Calculated properties

nickel germanide (Pnma) (MnP-type, b < a < c, (010)[100] shear, all other stress components relaxed) was studied in DFT (r2SCAN) (remark: not checked against measurements), where its engineering shear strain at the peak stress equals 18.6 %.

Within DFT (PBEsol), titanium diboride (P6/mmm) (AlB2 structure, sheared on the (10-10) plane in the [-12-10] direction, all other stresses zero) (remark: not checked against measurements) is found to have an engineering shear strain at the peak stress of 31.5 %.